Simulation summary

Ta2Mo5 (R-3m), (0001) surface, 12.8 Å film by EAM (force field) -> surface energy σ 2.57 J/m^2
YCuSi (P-6m2), (11-20) surface, 12.2 Å film by TM (remark: doubtful: it includes the strain energy of another functional's geometry) -> surface energy σ 1.86 J/m^2
Cd4ZnSTe4 (R3m), (11-20) surface, 6.6 Å film by DFT-PBEsol -> surface energy σ 0.29 J/m^2
Sc2SiSe (001) surface (Cmcm), 7.4 Å film by DFT-r2SCAN -> surface energy σ 1.27 J/m^2
Ti4CuBi2 (101) surface (I4/mcm), 6.5 Å film by DFT-PBEsol -> surface energy σ 1.57 J/m^2
ZrAg4 (110) surface (I4/m), 9.2 Å film by DFT (LDA) (remark: doubtful: it includes the strain energy of another functional's geometry) -> surface energy σ 1.79 J/m^2
Sr3Al2Sn4 (C2/m), (010) surface, 4.5 Å film by DFT-r2SCAN -> surface energy σ 0.75 J/m^2
Ba2Pd6GeAs (11-20) surface (R-3m), 6.7 Å film by SevenNet-0 (machine-learned potential) -> surface energy σ 0.82 J/m^2
Sc6IrSb2 (10-10) surface (P-62m), 19.8 Å film by DFT-r2SCAN -> surface energy σ 1.00 J/m^2
PtCuAl (110) surface (F-43m), 8.2 Å film by optB88-vdW (remark: doubtful: it includes the strain energy of another functional's geometry) -> surface energy σ 1.35 J/m^2
ScSbO4 (001) surface (P2_1/c), 13.2 Å film by SCAN+rVV10 (remark: doubtful: it includes the strain energy of another functional's geometry) -> surface energy σ 1.75 J/m^2
FeCoNi3 (11-20) surface (R3m), 6.1 Å film by MEAM (force field) -> surface energy σ 2.08 J/m^2
Ta2W (001) surface (I4/mmm), 4.9 Å film by DFT-HSE06 (remark: doubtful: it includes the strain energy of another functional's geometry) -> surface energy σ 2.95 J/m^2
tellurium (0001) surface (P3_121), 6.0 Å film by DFT-PBEsol -> surface energy σ 0.23 J/m^2
Rh2NiAl4 (10-11) surface (R-3m), 14.1 Å film by DFT-r2SCAN -> surface energy σ 2.08 J/m^2
Ni2AgCu5 (Pmm2), (110) surface, 8.3 Å film by r²SCAN+rVV10 (remark: doubtful: it includes the strain energy of another functional's geometry) -> surface energy σ 1.83 J/m^2